Zn11In (I41/amd) by r2SCAN => per-atom electron population of the occupied Zn(3d) states 10, normalized first moment of the occupied Zn 3d projected density of states about EF -7.86 eV, per-atom electron population of the occupied In(5s) states 1.9, normalized first moment of the occupied In 5s projected density of states about EF -4.62 eV, per-atom electron population of the occupied In(5p) states 2.6, normalized first moment of the occupied In 5p projected density of states about EF -3.70 eV
AgTaS3 (Cmcm) by r2SCAN => DOS at EF 0.012 per eV per atom